First-principles data

Task: estimate the DD-r²SCANH with spin-orbit coupling result for GaInSe₂ (space group Pm).
Answer: DD-r²SCANH direct–fundamental gap difference Eg,dir − Eg 0.00 eV

Q: What does r²SCAN+rVV10 give for copper(I) chloride (space group P4₂/m)?
A: The net magnetization is 0.00 μB/atom.